{"formula": "GaAl3O6", "sg": "R-3, no. 148", "case": "-1% [11-20] uniaxial strain", "xc": "PBE", "mean electron mass [electron masses]": 0.36}
{"formula": "NaLaTi2O6", "sg": "Amm2, no. 38", "case": "(010) in-plane biaxial strain of +2.4%", "xc": "PBEsol", "longest distance from Na to its first shell of neighbours [Å]": 3.007, "strain normal to the (010) plane [%]": -1.569}
{"formula": "LiLaMo2O8", "sg": "I-4", "case": "at 8 GPa", "xc": "PBE", "calculated smallest direct gap [eV]": 3.368}
{"formula": "MoO3", "case": "freestanding sheet, strained +1.5% along both in-plane axes", "xc": "PET-OMAD-S (machine-learned potential)", "energy relative to the unstrained cell [meV/atom]": 3.729, "mean in-plane stress, positive in tension [N/m]": 2.130}
{"formula": "anti-bixbyite Be3P2", "xc": "HSE06", "calculated band gap [eV]": 1.48}
{"formula": "rutile HfO2", "sg": "P42/mnm", "case": "+3% uniaxial strain along [110]", "xc": "PBEsol", "calculated band gap [eV]": 3.77, "lab value": "unstrained HfO2 (monoclinic, P21/c): band gap 5.8 eV"}
{"formula": "PbCdHgSn2S5", "sg": "I4mm, no. 107", "xc": "PBE", "energy of formation [eV per atom]": -0.37}
{"formula": "InAlN2", "sg": "Pna21, no. 33", "xc": "r2SCAN", "lattice constant a [Å]": 5.715, "lattice constant b [Å]": 6.647, "lattice constant c [Å]": 5.361, "density [g/cm³]": 5.539, "mean distance to the nearest neighbour [Å]": 1.954, "shortest distance from N to its first shell of neighbours [Å]": 1.881}
{"formula": "W7Mo", "sg": "P-4m2, no. 115", "case": "-2% [110] uniaxial strain", "xc": "PBEsol", "volume [Å³ per atom]": 15.8}
{"formula": "TaNbTiSi6", "sg": "P2, no. 3", "xc": "PET-OMat-S (machine-learned potential)", "energy of formation [eV per atom]": -0.52}
{"formula": "TiMoRu2", "sg": "P4/mmm, no. 123", "xc": "AM05", "lowest optical phonon at the zone centre (negative if imaginary) [cm⁻¹]": 134.7}
{"formula": "YBaCuFeO5", "sg": "P4mm, no. 99", "case": "+3% [001] uniaxial strain, lateral dimensions fixed", "xc": "LDA", "mean distance to the nearest neighbour [Å]": 2.045, "shortest distance from Fe to its first shell of neighbours [Å]": 1.837, "longest distance from Fe to its first shell of neighbours [Å]": 1.947}
{"formula": "V4B6O15", "sg": "R3, no. 146", "xc": "PBE+U", "largest spin moment on one atom [μB]": 1.890}
{"formula": "CCr2", "sg": "P-3m1, no. 164", "xc": "LDA", "density of states within about 0.2 eV of the Fermi level [states/eV per atom]": 0.722, "mean Fermi velocity [10⁵ m/s]": 3.802}
{"formula": "NbTi3C4", "sg": "Pmmm, no. 47", "xc": "AM05", "remark": "doubtful: the k-mesh, or the interpolation on it, may be too coarse", "density of states within about 0.2 eV of the Fermi level [states/eV per atom]": 0.243}
{"formula": "HfSnSe2S2", "case": "freestanding sheet", "xc": "TPSS", "remark": "doubtful", "work function [eV]": 6.08}